Calculated properties

(100) rock-salt zinc(II) oxide surface
functional: DFT (r2SCAN)
ionization potential (IP): 5.2 eV
expt.: ZnO (P63mc): ionisation energy = 7.47 eV (valence band maximum relative to vacuum)

Sr2SbO2(PO4) (#4)
functional: DFT (r2SCAN)
magnetic moment per atom: 0.0 μB per atom

MgBe7Si8P16 (#81)
functional: LAK
ρ: 2.40 g/cm3
E_hull (compound itself excluded from the hull): 26 meV per atom

AgNb2O6 (#60)
functional: DFT (r2SCAN)
K0: 126 GPa

Fe2AsP3 (Pm)
functional: r2SCAN+rVV10
shear modulus: 159 GPa
modulus of elasticity in tension: 369 GPa

ScTiW2 (#129)
functional: DFT (r2SCAN)
volume: 18 Å^3/atom

MoSi63 (#215)
functional: hybrid DFT (HSE06)
calculated band gap Eg: 1.2 eV

BaSc4GeN3 (Cmcm)
functional: DFT (r2SCAN)
magnetic moment per atom: 0.1 μB per atom

(110) Al4BiSb3 surface (#121)
functional: DFT (r2SCAN)
surface energy: 0.6 J/m²

KBiO2 (#15)
functional: HSEsol
formation enthalpy: -1.4 eV/atom

Zr15Ni16Sn14Sb2 (Cm)
functional: DFT (r2SCAN)
K0: 126 GPa

Ba2LuH3O2 (Cccm)
functional: DD-r2SCANH with spin-orbit coupling
minimum direct energy gap less the fundamental gap with the dielectric-dependent hybrid DD-r²SCANH: 0.20 eV

(110) Hf15Ge16 surface (#8)
functional: the study of adsorption in HSE06+D4 (starting from r2SCAN's structures)
E_ads(N) from HSE06+D4: -1.11 eV

AgCuSb2Se4 (#11)
functional: r2SCAN+D4
calculated band gap Eg: 0.8 eV

Cs2AuN3 (#127)
functional: r2SCAN+rVV10
magnetic moment per atom: 0.0 μB per atom

PbPtSnO6 (P42nm), (211) surface
functional: r2SCAN+rVV10
remark: may be polar
surface energy: 1.7 J/m²

Ca3Sc2Hf5N10 (#12)
functional: DFT (r2SCAN)
magnetic moment per atom: 0.0 μB per atom

Ag2Ga2TeSe3 (C2), interstitial H
functional: the study of a defect (r2SCAN+rVV10, against HSE06's band edges)
E_f(defect) at EF = (EV + EC)/2 for the most favorable chemical potentials: 1.57 eV

V7S12 (#12)
functional: DFT (r2SCAN)
shear modulus: 23 GPa
modulus of elasticity in tension: 57 GPa

Rb2Ba3GaTa3O13 (Cmcm)
functional: r2SCAN+rVV10
volume: 14 Å^3/atom

Hf2Rh2In (#127)
functional: DFT (r2SCAN)
formation enthalpy: -0.8 eV/atom

Li2Gd4Bi8O19 (#5)
functional: DFT (r2SCAN)
formation enthalpy: -2.1 eV/atom

Sr4ZrGe3O12 (Im-3m)
functional: DFT (r2SCAN)
formation enthalpy: -2.7 eV/atom

Sr2CdS3 (#164)
functional: r2SCAN+rVV10
formation enthalpy: -1.9 eV/atom

(110) CoZn3 surface (#221)
functional: r2SCAN+rVV10
surface energy: 1.8 J/m²

Li2ZrTeO6 (#146)
functional: DFT (r2SCAN)
shear modulus: 97 GPa
modulus of elasticity in tension: 235 GPa

Zr2Nb2C3As (#194)
functional: DFT-PBEsol
shear modulus: 142 GPa
modulus of elasticity in tension: 354 GPa

(001) BaAl2ZrO6 surface (#2)
functional: DFT (r2SCAN)
ΔE_ads(H2O) with the XC functional of this run: -0.64 eV

Bi4O7 (P-1)
functional: DFT (r2SCAN)
shear modulus: 41 GPa
modulus of elasticity in tension: 105 GPa

aluminum monoselenide (#194)
functional: r2SCAN+rVV10
ρ: 3.51 g/cm3
E_hull (compound itself excluded from the hull): 11 meV per atom
cohesive energy: 4.04 eV/atom

(110) Ag12Cu4TeBr15 surface (#217)
functional: DFT (r2SCAN)
surface energy: 0.1 J/m²

Sc6Al4N3 (#123), neutral missing aluminum atom (v_Al), in the aluminum-rich limit
functional: DFT (r2SCAN)
formation enthalpy: 1.9 eV